First-principles data

r2SCAN gives the (001) surface of Rh4GeB (Pnma) an electron work function of 4.8 eV.
r2SCAN predicts that the (010) surface of Ni3GaGe2Si3 (Imm2) (no spin) has an electron work function of 4.8 eV.
r2SCAN gives the (202̄1) surface of hexagonal Lu₂PtSi₃ (P6/mmm, #191) an electron work function of 4.0 eV.
r2SCAN gives the (013) surface of orthorhombic WNiBe (Imma, #74) (spin polarization neglected) an electron work function of 4.5 eV.
r2SCAN gives the (211) surface of NbMnCo (Imma) an electron work function of 4.0 eV.
r2SCAN predicts that the (11-20) surface of Mn2Fe7Si3 (P3m1) has an electron work function of 4.7 eV.
r2SCAN gives the (131) surface of TaIrB3 (Cmcm) an electron work function of 4.7 eV.
r2SCAN predicts that the (110) surface of cubic MgPd₄ (P2₁3, #198) has an electron work function of 4.6 eV.
r2SCAN predicts that the (202̄1) surface of hexagonal Hf₃N (P6₃22, #182) has an electron work function of 3.2 eV.
r2SCAN gives the (103) surface of tetragonal NiCu₂Be₂ (P4/mmm, #123) an electron work function of 4.6 eV.
r²SCAN+rVV10 gives the (0001) surface of trigonal LiSn₂Te₃ (P3̄m1, #164) an electron work function of 3.8 eV.
r2SCAN gives the (001) surface of orthorhombic Sc₂Hf₂ZrGe₃ (Cmcm, #63) an electron work function of 3.0 eV.
PBEsol gives the (110) surface of Ti10O19 (C2/m) an electron work function of 4.4 eV.
r2SCAN gives the (022̄1) surface of rhombohedral Sc₂MnAl₃ (R3̄m, #166) an electron work function of 3.8 eV.
Experimentally, TiSi2 (Fddd) has a work function of 3.95 eV. r2SCAN predicts that the (001) surface of tetragonal TiSi₂ (titanium disilicide) (I4₁/amd, #141) has an electron work function of 4.2 eV.
r2SCAN predicts that the (111) surface of monoclinic Pd₁₆B₃ (C2/c, #15) has an electron work function of 4.6 eV.
r2SCAN predicts that the (01-18) surface of La2NS (R-3m) has an electron work function of 1.8 eV.
r2SCAN predicts that the (131) surface of WGa2 (Cmcm) has an electron work function of 4.5 eV.
r2SCAN gives the (11-20) surface of Th2SiC (P63/mmc) an electron work function of 2.6 eV.
r²SCAN+rVV10 predicts that the (112̄0) surface of hexagonal Rh₂SbTe (P6̄m2, #187) has an electron work function of 4.9 eV.
r2SCAN predicts that the (001) surface of orthorhombic Hf₂SnSi (Pmma, #51) has an electron work function of 4.4 eV.
r²SCAN+rVV10 predicts that the (112̄) surface of monoclinic Y₂C₂Te (C2/m, #12) has an electron work function of 3.0 eV.
r2SCAN predicts that the (210) surface of cubic Mo₂ReAl (Fm3̄m, #225) has an electron work function of 4.3 eV.
r²SCAN+D4 gives the (0001) surface of hexagonal Au₄Bi₂Sb₃ (P6₃/mmc, #194) an electron work function of 3.9 eV.